* YScTa2O8 [P2]: LDA hole mass (harmonic mean over directions) 2.362 m_e, highest zone-centre vibration of the computed cell 825.8 cm⁻¹, energy of mixing from YTaO4 and ScTaO4 in the P2/c structure 24.29 meV/atom
* ordered InTe0.5Se0.5 [R3m], atomically thin sheet, thickness 1 layer: PW91 hole mass (harmonic mean over directions) 0.224 m_e
* TiSnSi2O8 [P3m1]: r2SCAN (remark: doubtful) hole mass (harmonic mean over directions) 1.712 m_e
* Al8P3As2Sb3 [Pm]: vdW-DF-C09 hole mass (harmonic mean over directions) 0.248 m_e
* GaInO3 [R3c]: PBE hole mass (harmonic mean over directions) 1.629 m_e, highest zone-centre vibration of the computed cell 603.9 cm⁻¹
* W3S5Se [Cm], atomically thin sheet, thickness 1 layer: PBE+D3(BJ) hole mass (harmonic mean over directions) 0.431 m_e
* Ge2BiSb3Te8 [Pm]: LDA (remark: doubtful: the gap is so narrow that the bands may be inverted) hole mass (harmonic mean over directions) 0.151 m_e
* Ga4AlPAs4 [Imm2]: PBEsol hole mass (harmonic mean over directions) 0.138 m_e, shear modulus (Hill average) 44.04 GPa, Young's modulus (Hill average) 110.0 GPa, Poisson's ratio (Hill average) 0.249, Vickers hardness (empirical estimate) 6.650 GPa
* Al2InGa3As2N4 [P1]: PBEsol (remark: doubtful) hole mass (harmonic mean over directions) 0.278 m_e
* Al4InP3Sb2 [Cm]: r2SCAN (remark: doubtful) hole mass (harmonic mean over directions) 0.344 m_e
* InGaAl2O6 [Cm]: PBEsol hole mass (harmonic mean over directions) 2.634 m_e
* InGa2Al2As4P [Cm]: WC hole mass (harmonic mean over directions) 0.130 m_e
* Y3LuO3S3 [Pm]: PBEsol (remark: doubtful) hole mass (harmonic mean over directions) 0.966 m_e
* InAlO3 [Imma]: PBE (remark: doubtful) hole mass (harmonic mean over directions) 1.714 m_e
* 2H-SnS2 [P-3m1]: PBEsol+D3(BJ) hole mass (harmonic mean over directions) 0.593 m_e
* Bi4Sb4Se6TeS5 [Pm]: PBEsol+D3 (remark: doubtful) hole mass (harmonic mean over directions) 0.574 m_e
* hexagonal lutetium sesquioxide: PBEsol hole mass (harmonic mean over directions) 0.845 m_e, highest zone-centre vibration of the computed cell 614.4 cm⁻¹
* ZrPtS2Se2 [Pm]: rev-vdW-DF2 hole mass (harmonic mean over directions) 0.714 m_e, shear modulus (Hill average) 21.69 GPa, Young's modulus (Hill average) 54.49 GPa, Poisson's ratio (Hill average) 0.256
* W3MoS6O2 [Cm]: LDA hole mass (harmonic mean over directions) 0.695 m_e
* WMoSe4 [Pmma]: r2SCAN+rVV10 hole mass (harmonic mean over directions) 0.903 m_e
* ordered Sc0.5In0.5N [P2/m]: PBE hole mass (harmonic mean over directions) 0.611 m_e
* Li2H4O2BrCl [P21/m]: PBEsol (remark: doubtful) hole mass (harmonic mean over directions) 1.503 m_e
* ordered Si0.5Ge0.5O2 [P63]: AM05 hole mass (harmonic mean over directions) 2.158 m_e
* In4TeSeS2 [Cm], sheet, 1 layer: PBE+D3(BJ) hole mass (harmonic mean over directions) 0.266 m_e
* ordered SnS1.5Se0.5 [Cm], atomically thin sheet, thickness 1 layer: r2SCAN+D3(BJ) (remark: doubtful) hole mass (harmonic mean over directions) 0.473 m_e
* Sr3ZrHf2O9 [Cmmm]: PW91 (remark: doubtful) hole mass (harmonic mean over directions) 1.266 m_e
* Hg3AsSe3SI [P63mc], atomically thin sheet, 3L: PBE+D3(BJ) hole mass (harmonic mean over directions) 0.485 m_e
* As2Si3O9 [P63/m]: LDA hole mass (harmonic mean over directions) 3.145 m_e
* LiInS2 [R3m]: PBEsol hole mass (harmonic mean over directions) 0.792 m_e
* MgHg3Zn4S8 [R3m]: r2SCAN hole mass (harmonic mean over directions) 0.363 m_e, energy of mixing from HgZnS2 and MgZnS2 in the R3m structure 0.198 meV/atom
* Mg2SnGeN4 [Pc]: PBEsol hole mass (harmonic mean over directions) 0.487 m_e
* PbSc2SnO6 [R3]: r2SCAN hole mass (harmonic mean over directions) 2.733 m_e